DFT results

Pt2Co5Cu [Cmmm] | PBEsol | volume: 11.8 Å³/atom
CaMgPF [P4/nmm, #129] | LDA | volume: 16.9 Å³/atom
Ta5Mo3 [P4/mmm] | WC | density of states within about 0.2 eV of the Fermi level: 0.904 states/eV per atom
ordered MgTe0.2Se0.8 [Immm, #71] | r2SCAN | volume: 21.6 Å³/atom
PuPt2 [Fd-3m, #227] | MACE-MPA-0 (machine-learned potential) | longitudinal speed of sound in a polycrystal: 3.630 km/s | transverse speed of sound in a polycrystal: 1.830 km/s | elastic Debye temperature: 227.7 K
Zr2FePd [P4/mmm, #123], spiral order, spins rotating in 120° steps | PBEsol (remark: doubtful) | largest spin moment on one atom: 0.450 μB | energy relative to the parallel start: 69.32 meV per Fe atom
MnGeBr4 [C2/m, #12] | rVV10 | energy of formation: -0.94 eV/atom
IrCoZnGa [F-43m, #216] | PBEsol (remark: without LO-TO splitting) | top optical phonon: 231 cm-1
Ag2CoSnS4 [I-42m] | LDA | net moment: 0.37 μB/atom
C4H5NO3 [P212121, #19], pressure: 2 GPa | rVV10 (remark: doubtful) | hole mass (harmonic mean over directions): 6.994 m_e
BaMn2F6 [P-31m, #162] | r2SCAN | largest spin moment on one atom: 4.612 μB
CePdIn2 [Cmcm, #63] | SevenNet-l3i5 (machine-learned potential) | energy of formation: -0.59 eV/atom
EuRh2 [Fd-3m, #227] | BEEF-vdW | calculated band gap: 0.00 eV
Cs2SnCl2At2 [I4/mmm, #139] | LDA | calculated band gap: 1.42 eV
Zr2RuSi3 [P63/mmc, #194] | SevenNet-0 (machine-learned potential) | energy of formation: -0.78 eV/atom
Pd3CuIn2 [P3m1, #156] | SevenNet-0 (machine-learned potential) | elastic constant C44: 35.58 GPa | Poisson's ratio (Hill average): 0.419